Computed values

[r²SCAN+rVV10] B2H5Cl (P21): net magnetic moment = 0.00 μB/atom
[r2SCAN meta-GGA] MnO₄Re (#2): calculated band gap = 0.59 eV
[r²SCAN+U fit to orders, Monte Carlo] F₄FeTl (#15), transition: Néel: Néel temperature by the fit to orders = 150 K
[r2SCAN meta-GGA] Rb2CaF4 (I4/mmm): calculated band gap = 6.80 eV